{"compound": "W(110) on Al2SiO5(001) (andalusite structure)", "method": "r2SCAN+rVV10 with HSE06 band edges", "Ec − EF at the interface [eV]": 3.67}
{"compound": "the interface of Ti5Si3(10-11) on Si(001)", "method": "DFT (r2SCAN)", "remark": "an idealized interface; this method failed its lab check", "electron injection barrier at the contact [eV]": 0.11, "SBH for holes [eV]": 0.67}
{"compound": "ZrIr3(100)/MgS(100) interface", "method": "r2SCAN+rVV10 with HSE06 band edges", "remark": "this method failed a lab check: a barrier's change between two metals on one substrate", "Ec − EF at the interface [eV]": 0.95, "EF − Ev at the interface [eV]": 2.89}
{"compound": "BP(001) covered by RuO2", "method": "r2SCAN with HSE06 band edges", "remark": "this method failed a lab check: a barrier's change between two contacts on one III–V crystal; this method failed a lab check: a barrier's change between two nitrides or other such compounds on Si or Ge", "Ec − EF at the interface [eV]": 1.38, "EF − Ev at the interface [eV]": 0.57}